When the Zn$_2$CaGe$_2$ (100) surface (No. 129) (8.5 Å slab) is calculated with DFT-PBEsol, the electronic DOS in a window of about ±0.2 eV centered on the Fermi energy is 0.312 states/eV per atom.

We ran DFT-PBE on a neutral arsenic-on-antimony antisite defect (site 1 of 2) in Al$_2$In$_2$AsSb$_3$ (No. 25) (32 atoms/cell) and found that its average outward breathing displacement of the defect's nearest neighbours is -0.141 Å and its largest displacement magnitude among host-lattice atoms is 0.163 Å.

When AlScY$_2$O$_6$ (No. 146) is calculated with DFT (r2SCAN), the electron band mass is 1.68 m_0.

We ran AM05 on the (101) surface of MoCo (P4/mmm) (17.0 Å film) (remark: doubtful: it includes the strain energy of another functional's geometry) and found that its surface energy is 3.03 J m-2.

When the α-Ti (0001) surface (11.6 Å slab) is calculated with DFT-PBE, the surface energy is 1.94 J m-2. When Ti (P63/mmc) is measured, the mean surface energy is 1.7 J/m².

We ran DFT-PBEsol on FeCu$_2$SSe$_2$ (No. 156) and found that its electronic DOS in a window of about ±0.4 eV centered on the Fermi energy is 0.509 states/eV per atom, its electron spin polarization in an energy window around E$_F$ is -13.08 % and its highest spin moment of any atom is 2.564 Bohr magnetons.

When a neutral Se interstitial in rhombohedral Sb2Se3 (R-3m) (35-atom cell, Sb-rich) is calculated with PET-OMAD-S+D3(BJ) (machine-learned potential), the energy of formation is 2.12 eV.

When Zn$_6$P$_3$Br$_2$Cl (No. 157) is calculated with PBEsol+D3(BJ), the formation energy from the elements is -0.26 eV atom⁻¹.

We ran DFT-PBE on the B19 IrMo (100) surface (13.4 Å slab) and found that its calculated band gap is 0.00 eV. In experiments on bulk IrMo (Pmma), the band gap is 0 eV (a metal, no gap).

We ran PET-OMat-S (machine-learned potential) on a neutral Nb-on-Li antisite in ilmenite-type LiNbO3 (R-3) (40-atom cell, from the pure elements) and found that its energy of formation is 2.40 eV.

When a bismuth-for-silicon substitution in SnSiO$_4$ (No. 65) (substitution level 1/4) is calculated with DFT (LDA) (remark: doubtful: it includes the strain energy of another functional's geometry), the substitutional energy is 7.02 eV.

We ran DFT-PBE on Rb$_2$FCl (No. 127) and found that its VRH shear modulus G is 6.84 GPa, its Young's modulus E in the Hill approximation is 17.72 GPa, its single-crystal elastic constant C11 is 30.87 GPa, its single-crystal elastic constant C12 is 5.00 GPa, its single-crystal elastic constant C13 is 3.43 GPa and its single-crystal elastic constant C33 is 45.99 GPa.